Q: What does r²SCAN+rVV10 give for Bi3PSe3 (P21/m)?
A: The Bi–Se nearest-neighbor distance is 2.66 Å and the Bi–P nearest-neighbor distance is 2.75 Å.

Task: estimate the r²SCAN+rVV10 result for Al2BiGaSe6 (C2/c, monoclinic).
Answer: Al–Se nearest-neighbor distance 2.32 Å, Ga–Se nearest-neighbor distance 2.42 Å and Bi–Se nearest-neighbor distance 2.81 Å

Q: What does r2SCAN give for CaMg2Sr4 (R-3m, rhombohedral)?
A: The Sr–Mg nearest-neighbor distance is 3.58 Å and the Sr–Ca nearest-neighbor distance is 3.84 Å.

Task: estimate the r2SCAN result for Ag3SeF (P21/c).
Answer: Ag–F nearest-neighbor distance 2.36 Å and Ag–Se nearest-neighbor distance 2.66 Å

Q: What does r²SCAN+rVV10 give for C13H9F2NO (P-1)?
A: The H–N nearest-neighbor distance is 1.02 Å, the C–H nearest-neighbor distance is 1.08 Å, the C–O nearest-neighbor distance is 1.23 Å, the C–F nearest-neighbor distance is 1.35 Å and the nearest-neighbour spacing d(C–C) is 1.38 Å.

Task: estimate the r2SCAN result for GeNiRu (Cm, monoclinic).
Answer: Ni–Ge nearest-neighbor distance 2.39 Å, Ru–Ge nearest-neighbor distance 2.43 Å and nearest-neighbour spacing d(Ni–Ni) 2.50 Å

Q: What does r2SCAN give for Mg2RuZn (Imm2, orthorhombic)?
A: The Ru–Zn nearest-neighbor distance is 2.60 Å, the Mg–Ru nearest-neighbor distance is 2.72 Å and the Mg–Zn nearest-neighbor distance is 2.72 Å.

Q: What does r2SCAN give for Li2SiSe3 (Cmc21)?
A: The Si–Se nearest-neighbor distance is 2.22 Å and the Li–Se nearest-neighbor distance is 2.53 Å.

Task: estimate the r²SCAN+rVV10 result for C16H16Cl4N2O6U (P-1).
Answer: H–O nearest-neighbor distance 1.02 Å, N–H nearest-neighbor distance 1.03 Å, H–C nearest-neighbor distance 1.08 Å, C–O nearest-neighbor distance 1.23 Å, nearest-neighbour spacing d(C–C) 1.34 Å and U–O nearest-neighbor distance 1.77 Å

Q: What does r²SCAN+rVV10 give for S3SnSr2 (Immm, orthorhombic)?
A: The Sn–S nearest-neighbor distance is 2.97 Å and the Sr–S nearest-neighbor distance is 2.97 Å.

Q: What does r2SCAN give for Cr4Pt5Rh4 (I4/m, tetragonal)?
A: The Cr–Pt nearest-neighbor distance is 2.63 Å and the Rh–Pt nearest-neighbor distance is 2.68 Å.

Task: estimate the r2SCAN result for CuScZr (Fmmm, orthorhombic).
Answer: nearest-neighbour spacing d(Cu–Cu) 2.51 Å, Sc–Cu nearest-neighbor distance 2.77 Å and nearest-neighbour spacing d(Zr–Zr) 2.89 Å

Task: estimate the r2SCAN result for Nd3Rh4Ge13 (Pm-3n).
Answer: Rh–Ge nearest-neighbor distance 2.50 Å, nearest-neighbour spacing d(Ge–Ge) 2.65 Å and Nd–Ge nearest-neighbor distance 3.18 Å

Q: What does r²SCAN+rVV10 give for AsBrMgSr (R-3m, rhombohedral)?
A: The Mg–As nearest-neighbor distance is 2.68 Å and the Sr–Br nearest-neighbor distance is 3.02 Å.

Task: estimate the r2SCAN result for B5CdO10Rb3 (P21/c, monoclinic).
Answer: B–O nearest-neighbor distance 1.33 Å, Cd–O nearest-neighbor distance 2.15 Å and Rb–O nearest-neighbor distance 2.76 Å

Task: estimate the r2SCAN result for Gd5OSn3 (P63/mcm, hexagonal).
Answer: Gd–O nearest-neighbor distance 2.58 Å and Gd–Sn nearest-neighbor distance 3.12 Å

Q: What does r²SCAN+U+rVV10 give for Cl6CrK2 (Fm-3m, cubic)?
A: The Cr–Cl nearest-neighbor distance is 2.29 Å and the K–Cl nearest-neighbor distance is 3.39 Å.

Q: What does r2SCAN give for CaNa4P2 (R-3m, rhombohedral)?
A: The Na–P nearest-neighbor distance is 2.77 Å and the Na–Ca nearest-neighbor distance is 3.18 Å.

Task: estimate the r2SCAN result for MgNbNi2 (Fm-3m, cubic).
Answer: Mg–Ni nearest-neighbor distance 2.62 Å and Nb–Ni nearest-neighbor distance 2.62 Å

Task: estimate the r2SCAN result for In5Ni2Sr (Immm, orthorhombic).
Answer: Ni–In nearest-neighbor distance 2.49 Å and Sr–In nearest-neighbor distance 3.58 Å

Task: estimate the r2SCAN result for NbO4Rh (C2/m, monoclinic).
Answer: Nb–O nearest-neighbor distance 1.78 Å and Rh–O nearest-neighbor distance 1.97 Å

Task: estimate the r2SCAN result for La3NiGa8Al2 (Pmmm).
Answer: nearest-neighbour spacing d(Ga–Ga) 2.45 Å, Ni–Al nearest-neighbor distance 2.50 Å, Ni–Ga nearest-neighbor distance 2.52 Å and La–Ga nearest-neighbor distance 3.20 Å

Q: What does r²SCAN+rVV10 give for Bi3LaY2 (Immm, orthorhombic)?
A: The Y–Bi nearest-neighbor distance is 3.15 Å and the La–Bi nearest-neighbor distance is 3.21 Å.

Q: What does r2SCAN give for BaP2Pd2Sr (P-3m1, trigonal)?
A: The Pd–P nearest-neighbor distance is 2.41 Å, the Sr–Pd nearest-neighbor distance is 3.27 Å and the Ba–P nearest-neighbor distance is 3.40 Å.

Q: What does r²SCAN+U give for CaF12K4Mn3 (Im-3m, cubic)?
A: The Mn–F nearest-neighbor distance is 2.06 Å, the Ca–F nearest-neighbor distance is 2.19 Å and the K–F nearest-neighbor distance is 3.01 Å.

Task: estimate the r²SCAN+rVV10 result for C14H13N3O2 (P-1).
Answer: C–H nearest-neighbor distance 1.08 Å, C–O nearest-neighbor distance 1.22 Å and C–N nearest-neighbor distance 1.28 Å

Task: estimate the r2SCAN result for CaPuO2(SeO3)2 (P-1).
Answer: Se–O nearest-neighbor distance 1.67 Å, Pu–O nearest-neighbor distance 1.75 Å and Ca–O nearest-neighbor distance 2.33 Å

Task: estimate the r²SCAN+rVV10 result for CsH6I3 (P-1).
Answer: nearest-neighbour spacing d(H–H) 0.75 Å, H–I nearest-neighbor distance 1.73 Å and Cs–H nearest-neighbor distance 3.31 Å

Q: What does r2SCAN give for PaS8Ti4 (R-3m, rhombohedral)?
A: The Ti–S nearest-neighbor distance is 2.43 Å and the Pa–S nearest-neighbor distance is 2.64 Å.

Q: What does r²SCAN+U give for Cs2F6KV (R-3m, rhombohedral)?
A: The V–F nearest-neighbor distance is 1.95 Å, the K–F nearest-neighbor distance is 2.57 Å and the Cs–F nearest-neighbor distance is 3.21 Å.

Task: estimate the r2SCAN result for Ga10NiY3 (Pmmm, orthorhombic).
Answer: nearest-neighbour spacing d(Ga–Ga) 2.38 Å, Ni–Ga nearest-neighbor distance 2.45 Å and Y–Ga nearest-neighbor distance 3.10 Å

Task: estimate the r2SCAN result for silver antimonate (C2/m, monoclinic).
Answer: Sb–O nearest-neighbor distance 1.99 Å and Ag–O nearest-neighbor distance 2.33 Å